First-principles data

single Zn atom on freestanding monolayer h-BN with a tetravacancy (one N and its three nearest neighbours missing), adsorption geometry, 68-atom sheet under periodic boundary conditions by HSE06+rVV10 on r²SCAN+rVV10 geometries => highest filled level relative to the vacuum (on the atom's side) -6.56 eV, lowest empty level relative to the vacuum (on the atom's side) -5.26 eV
lone Y atom on a substrate-free pristine 1T-PtS2 single layer, adsorption geometry, 48-atom sheet under periodic boundary conditions by r²SCAN+rVV10 => highest filled level relative to the vacuum (on the atom's side) -4.90 eV, lowest empty level relative to the vacuum (on the atom's side) -4.40 eV
single Y atom on a suspended 1T-PtSe2 monolayer containing a single Pt vacancy, binding site reached from above, in-plane periodic sheet, 47 atoms per cell excluding the adatom by HSE06+rVV10 on r²SCAN+rVV10 geometries => highest filled level relative to the vacuum (on the atom's side) -5.73 eV, lowest empty level relative to the vacuum (on the atom's side) -4.91 eV
one Cs atom on a free-standing pristine MoTe2 monolayer with the trigonal prismatic 1H structure, adsorption geometry, 63-atom sheet under periodic boundary conditions by HSE06+rVV10 on r²SCAN+rVV10 geometries (remark: the spin state depends on the k-mesh) => highest filled level relative to the vacuum (on the atom's side) -2.98 eV, lowest empty level relative to the vacuum (on the atom's side) -2.57 eV
Mo single atom + V_Se(top) + V_Se(bottom), same column, in free-standing 1H-MoSe2 monolayer, adsorption geometry, 79-atom sheet under periodic boundary conditions by r²SCAN+rVV10 => highest filled level relative to the vacuum (on the atom's side) -5.03 eV, lowest empty level relative to the vacuum (on the atom's side) -4.27 eV
Pd adatom on free-standing 1H-MoSe2 monolayer with a Mo monovacancy, adsorption geometry, 80-atom sheet under periodic boundary conditions by r²SCAN+rVV10 => highest filled level relative to the vacuum (on the atom's side) -5.17 eV, lowest empty level relative to the vacuum (on the atom's side) -4.58 eV
single Li atom on S-deficient freestanding monolayer 1H-MoS2, one S atom removed from the top surface, binding site reached from above, in-plane periodic sheet, 80 atoms per cell excluding the adatom by r²SCAN+rVV10 => highest filled level relative to the vacuum (on the atom's side) -5.08 eV, lowest empty level relative to the vacuum (on the atom's side) -4.49 eV
one Ru atom on free-standing monolayer 1H-MoS2 with one S vacancy in the upper face, where it lands from above, in a periodic sheet of 80 atoms by HSE06+rVV10 on r²SCAN+rVV10 geometries => highest filled level relative to the vacuum (on the atom's side) -5.97 eV, lowest empty level relative to the vacuum (on the atom's side) -4.16 eV
free-standing monolayer 1H-MoS2 with two neighbouring empty S columns, in a periodic sheet of 77 atoms by HSE06+rVV10 on r²SCAN+rVV10 geometries => highest filled level relative to the vacuum -6.29 eV, lowest empty level relative to the vacuum -5.13 eV
one Pb atom on free-standing monolayer h-BN with a single B vacancy whose 3 rim atoms are replaced by O, where it lands, in a periodic sheet of 71 atoms by r²SCAN+rVV10 => highest filled level relative to the vacuum (on the atom's side) -3.69 eV, lowest empty level relative to the vacuum (on the atom's side) -2.39 eV
Pb adatom on free-standing 1H-MoS2 monolayer with a θ = 21.8° 5-7 tilt GB featuring S-S bonds, adsorption geometry, 120-atom sheet under periodic boundary conditions by HSE06+rVV10 on r²SCAN+rVV10 geometries (remark: the cell has a second, opposite boundary; the spin state depends on the k-mesh) => highest filled level relative to the vacuum (on the atom's side) -5.37 eV, lowest empty level relative to the vacuum (on the atom's side) -4.98 eV
single Sb atom on S-deficient freestanding monolayer 1H-MoS2, one S atom removed from the top surface, binding site reached from above, in-plane periodic sheet, 80 atoms per cell excluding the adatom by r²SCAN+rVV10 => highest filled level relative to the vacuum (on the atom's side) -5.95 eV, lowest empty level relative to the vacuum (on the atom's side) -5.64 eV
single Cr atom on freestanding monolayer h-BN with a tetravacancy (one N and its three nearest neighbours missing), adsorption geometry, 68-atom sheet under periodic boundary conditions by HSE06+rVV10 on r²SCAN+rVV10 geometries => highest filled level relative to the vacuum (on the atom's side) -6.46 eV, lowest empty level relative to the vacuum (on the atom's side) -5.38 eV
single Al atom on S-deficient freestanding monolayer 1H-MoS2, one S atom removed from the top surface, binding site reached from above, in-plane periodic sheet, 80 atoms per cell excluding the adatom by HSE06+rVV10 on r²SCAN+rVV10 geometries => highest filled level relative to the vacuum (on the atom's side) -6.17 eV, lowest empty level relative to the vacuum (on the atom's side) -4.75 eV
W adatom on free-standing 1H-MoSe2 monolayer with a Mo monovacancy, adsorption geometry, 80-atom sheet under periodic boundary conditions by HSE06+rVV10 on r²SCAN+rVV10 geometries => highest filled level relative to the vacuum (on the atom's side) -5.80 eV, lowest empty level relative to the vacuum (on the atom's side) -3.87 eV
single In atom on suspended monolayer h-BN with a six-atom nanopore (one ring missing), adsorption geometry, 66-atom sheet under periodic boundary conditions by HSE06+rVV10 on r²SCAN+rVV10 geometries => highest filled level relative to the vacuum (on the atom's side) -5.50 eV, lowest empty level relative to the vacuum (on the atom's side) -4.08 eV